First-principles data

crystal  symmetry  system  method  remark  calculated band gap [eV]  experiment
La$_6$Cu$_2$SiGeSe$_{14}$  P3  -  GGA-PBEsol  -  1.3  -
Nb$_4$Mo$_3$Ni  Pmmm  -  HSE  -  0.0  -
ScIn2N3  P3m1  +2% biaxial strain in the (0001) plane  LAK  -  1.2  -
Ba$_3$CdO$_4$  Cmmm  -  PBEsol+D3  -  1.6  -
ZrAuIn  F$\bar{4}$3m  on the lattice of TiAuIn  evGW0@r2SCAN  -  0.7  -
CsK$_2$P  Fm$\bar{3}$m  on the lattice of RbK2P  r²SCAN  -  1.8  -
Mg2RuAl  P63/mmc  -  r²SCAN  -  0.0  -
vanadium tetraphosphide (VP$_4$)  C2/m  -  HSE  -  0.0  -
h-magnesia  -  at 2 GPa  r2SCAN0  -  6.3  MgO (rocksalt, Fm-3m) at ambient pressure: band gap = 7.5 eV (direct)
Mn$_2$RuC$_6$P$_6$  P$\bar{3}$1m  -  GGA-PBEsol  not the ground state  0.0  -
TaNiCuAl  F$\bar{4}$3m  on the lattice of TaIrCuAl  LDA  -  0.0  -
VNb  Fd-3m  -  BEEF-vdW  -  0.0  -